First-principles data

AgLiTaNbO6 (space group R3) by PBE => lattice parameter a 5.430 Å, lattice constant c 14.06 Å, mass per unit volume 6.724 g cm⁻³, mean nearest-neighbour distance 1.980 Å, minimum distance from Li to its nearest neighbors 2.159 Å, maximum distance from Li to its first-shell neighbors 2.323 Å
CoZrP (space group #216) by PBE => C44 77.80 GPa, VRH Poisson's ratio 0.287, polycrystalline longitudinal elastic wave velocity vl 6.554 km/s, transverse wave speed cT in a polycrystalline solid 3.583 km/s, Debye temperature from elastic wave velocities 477.8 K
Al₃Cu (space group #166) by LDA => electronic density of states near the Fermi level (within about 0.2 eV) 0.359 states/eV per atom
Al₂Co₄NbTi (space group #25), +1% uniaxial strain along [001] by PBEsol => electronic density of states near the Fermi level (within about 0.2 eV) 0.953 states/eV per atom, strain-induced change in total energy 0.544 meV atom⁻¹, tension-positive uniaxial stress 1.291 GPa
AuCu3-type MgPd₃ by PET-OMAD-S (machine-learned potential) => lowest q = 0 optical phonon frequency ν_opt (minus sign if imaginary) 141.2 cm^-1
PtS₂, 2D form by WC => lowest q = 0 optical phonon frequency ν_opt (minus sign if imaginary) 293.2 cm^-1
MgAgAs-type SnAuLu by MACE-MPA-0 (machine-learned potential) => Voigt–Reuss–Hill shear modulus 41.00 GPa, E_Hill 107.5 GPa, C11 141.3 GPa, C12 71.54 GPa, C44 45.68 GPa, VRH Poisson's ratio 0.311
SnSi₇ (space group #6) by PET-OMat-S (machine-learned potential) => Voigt–Reuss–Hill shear modulus 49.97 GPa, E_Hill 123.2 GPa
AlScN₂ (space group #166), +1.2% biaxial strain in the (10-10) plane by PBE => (101̄0) out-of-plane strain -0.603 %
W₂S₃Se (space group #156) by PBEsol0 => calculated E_gap 2.0 eV
half-Heusler MnCoSb (space group F-43m) by SevenNet-l3i5 (machine-learned potential) => mean atomic volume 16 Å3/atom
AgAl (space group P-6m2), +1.6% biaxial strain in the (0001) plane by PBEsol => lattice parameter a 2.979 Å, lattice constant c 4.301 Å, mass per unit volume 6.776 g cm⁻³, mean nearest-neighbour distance 2.754 Å, minimum distance from Ag to its nearest neighbors 2.754 Å, maximum distance from Ag to its first-shell neighbors 2.979 Å
Mo₄ZrHfN₆ (space group #149), -0.5% biaxial strain in the (0001) plane by PBEsol => electronic density of states near the Fermi level (within about 0.4 eV) 0.310 states/eV per atom, strain-induced change in total energy 1.069 meV atom⁻¹, avg. in-plane stress (+ = tension) -3.296 GPa
SnGeSi₅C₅ (space group #8), +2% biaxial strain in the (001) plane by PBEsol => electronic density of states near the Fermi level (within about 0.4 eV) 0.164 states/eV per atom, strain-induced change in total energy 7.532 meV atom⁻¹, avg. in-plane stress (+ = tension) 3.455 GPa
Al₃YN₄ (space group #65), +3% biaxial strain in the (001) plane by PBE => lattice parameter a 6.325 Å, cell length b 8.828 Å, lattice constant c 3.043 Å, mass per unit volume 4.415 g cm⁻³, mean nearest-neighbour distance 2.141 Å, minimum distance from Al to its nearest neighbors 2.079 Å
Bi₃SbTe₆ (space group #160), -0.5% biaxial strain in the (001) plane by GFN1-xTB (tight binding) => strain-induced change in total energy 0.287 meV atom⁻¹, avg. in-plane stress (+ = tension) -0.297 GPa
HfSnO4 (space group Cmmm), +3% biaxial strain in the (001) plane by PBE => strain-induced change in total energy 20.76 meV atom⁻¹, avg. in-plane stress (+ = tension) 8.595 GPa
Al₅GaP₃As₃ (space group #156), +1% biaxial strain in the (0001) plane by PBEsol+D3(BJ) => electron band mass 0.33 m_e
Nb₂ZrSnS₈ (space group #156) by GFN1-xTB (tight binding) (remark: doubtful: it relaxed to a cell whose proportions differ from the given one's by over 8%) => mean atomic volume 18 Å3/atom
CsRbPdIBr5 (space group Imm2), +1.5% shear strain between [010] and [100] by PET-OMat-S (machine-learned potential) => strain-induced change in total energy 0.115 meV atom⁻¹, stress in shear 0.067 GPa
In₂Sc₂YN₅ (space group #44), +2% biaxial strain in the (001) plane by r2SCAN => harmonic average of the effective mass of holes over crystal directions 0.371 m_e, strain-induced change in total energy 12.40 meV atom⁻¹, avg. in-plane stress (+ = tension) 7.696 GPa
Ga₂Hg₂Se₃Te (space group #156), on the lattice of In2Ga2Se3Te by PBE+D3(BJ) => mean nearest-neighbour distance 2.640 Å, average of the 4 shortest interatomic distances from the Hg site 2.825 Å
NbCrCSi (space group #160), at 3 GPa by MACE-MPA-0 (machine-learned potential) => mean atomic volume 12 Å3/atom
VMo₃S₈ (space group #187) by LDA (VWN) => calculated E_gap 0.0 eV
MoCr₂TaN₄ (space group #25) by SevenNet-0 (machine-learned potential) => lowest q = 0 optical phonon frequency ν_opt (minus sign if imaginary) 72.95 cm^-1
FeCu₂Ca₃O₆ (space group #123), +0.5% biaxial strain in the (001) plane by PET-OMat-S (machine-learned potential) => mean atomic volume 12 Å3/atom
perovskite CdCsF₃, +2% biaxial strain in the (001) plane, other dimensions held by PBEsol => avg. in-plane stress (+ = tension) 2.652 GPa
MgNaSb (space group #129) by PBEsol (remark: without LO-TO splitting) => highest-frequency Γ mode without LO–TO splitting 280 cm^-1
CsCl-type GaCo, +3% biaxial strain in the (110) plane, other dimensions held by PBE => lowest q = 0 optical phonon frequency ν_opt (minus sign if imaginary) 180.0 cm^-1
NbRuBa₂O₆ (space group #123), +3% biaxial strain in the (001) plane by SevenNet-l3i5 (machine-learned potential) => strain-induced change in total energy 23.43 meV atom⁻¹, avg. in-plane stress (+ = tension) 8.650 GPa
double perovskite ZrLa₂MgO₆ by MACE-MPA-0 (machine-learned potential) => lowest q = 0 optical phonon frequency ν_opt (minus sign if imaginary) 79.03 cm^-1
Zn₂MgO₃ (space group #156) by MACE-MPA-0 (machine-learned potential) => bulk modulus K 125 GPa